When C8H10O2 (P21/c) is calculated with r2SCAN+rVV10, the calculated Eg is 3.72 eV.